We ran DD-RSH-CAM on KC₂PO₄N₄H₆ (#43) and found that its calculated excess of the least direct gap over the band gap by DD-RSH-CAM is 0.03 eV.
When TlSnF₃ (#161) is calculated with DD-RSH-CAM with spin-orbit coupling, the calculated excess of the least direct gap over the band gap by DD-RSH-CAM is 0.10 eV.
We ran DD-RSH-CAM with spin-orbit coupling on LuCuSe₂ (#12) and found that its calculated excess of the least direct gap over the band gap by DD-RSH-CAM is 0.08 eV.
We ran DD-RSH-CAM with spin-orbit coupling on MgGa2Te4 (I-4) and found that its calculated excess of the least direct gap over the band gap by DD-RSH-CAM is 0.30 eV.
When PbBi₆O₈(SO₄)₃ (#2) is calculated with DD-RSH-CAM with spin-orbit coupling, the calculated excess of the least direct gap over the band gap by DD-RSH-CAM is 0.33 eV.
We ran DD-RSH-CAM with spin-orbit coupling on InAl3P4 (Pmn21) and found that its calculated excess of the least direct gap over the band gap by DD-RSH-CAM is 0.14 eV.
We ran DD-RSH-CAM with spin-orbit coupling on RbAgHfSeS₂ (#11) and found that its calculated excess of the least direct gap over the band gap by DD-RSH-CAM is 0.04 eV.
When LaBN₂ (#2) is calculated with DD-RSH-CAM with spin-orbit coupling, the calculated excess of the least direct gap over the band gap by DD-RSH-CAM is 0.15 eV.
When SrCa2Pb4S7 (C2/m) is calculated with DD-RSH-CAM with spin-orbit coupling, the calculated excess of the least direct gap over the band gap by DD-RSH-CAM is 0.06 eV.
We ran DD-RSH-CAM with spin-orbit coupling on Ga₃VO₇ (#160) and found that its calculated excess of the least direct gap over the band gap by DD-RSH-CAM is 0.00 eV.
When MgZnO₂ (#129) is calculated with DD-RSH-CAM with spin-orbit coupling, the calculated excess of the least direct gap over the band gap by DD-RSH-CAM is 0.62 eV.
When Sr₃C₄Te (#12) is calculated with DD-RSH-CAM with spin-orbit coupling, the calculated excess of the least direct gap over the band gap by DD-RSH-CAM is 1.09 eV.
When Be₃BN₃ (#186) is calculated with DD-RSH-CAM, the calculated excess of the least direct gap over the band gap by DD-RSH-CAM is 1.72 eV.
When Na₂S₂O₇ (#2) is calculated with DD-RSH-CAM, the calculated excess of the least direct gap over the band gap by DD-RSH-CAM is 0.15 eV.
When Sc2Te3 (R-3m) is calculated with DD-RSH-CAM with spin-orbit coupling, the calculated excess of the least direct gap over the band gap by DD-RSH-CAM is 0.90 eV.
When V₂W₈Mo₂O₃₅ (#2) is calculated with DD-RSH-CAM with spin-orbit coupling, the calculated excess of the least direct gap over the band gap by DD-RSH-CAM is 0.22 eV.
We ran DD-RSH-CAM with spin-orbit coupling on In₃GaN₄ (#121) and found that its calculated excess of the least direct gap over the band gap by DD-RSH-CAM is 0.00 eV.
When NaLiBe₃O₄ (#2) is calculated with DD-RSH-CAM, the calculated excess of the least direct gap over the band gap by DD-RSH-CAM is 0.15 eV.
We ran DD-RSH-CAM with spin-orbit coupling on KBaZrTaO₆ (#216) and found that its calculated excess of the least direct gap over the band gap by DD-RSH-CAM is 0.00 eV.
We ran DD-RSH-CAM with spin-orbit coupling on Bi₂CdS₄ (#227) and found that its calculated excess of the least direct gap over the band gap by DD-RSH-CAM is 0.70 eV.
We ran DD-RSH-CAM with spin-orbit coupling on SrCaHf₂O₆ (#26) and found that its calculated excess of the least direct gap over the band gap by DD-RSH-CAM is 0.00 eV.
When Al₂Si₂O₇ (#62) is calculated with DD-RSH-CAM, the calculated excess of the least direct gap over the band gap by DD-RSH-CAM is 0.00 eV.
We ran DD-RSH-CAM with spin-orbit coupling on LaSi₂N₃Cl₂ (#155) and found that its calculated excess of the least direct gap over the band gap by DD-RSH-CAM is 0.33 eV.
We ran DD-RSH-CAM with spin-orbit coupling on Ac₂MgHfS₆ (#14) and found that its calculated excess of the least direct gap over the band gap by DD-RSH-CAM is 0.13 eV.
When Mg2Sn3O8 (R-3m) is calculated with DD-RSH-CAM with spin-orbit coupling, the calculated excess of the least direct gap over the band gap by DD-RSH-CAM is 0.00 eV.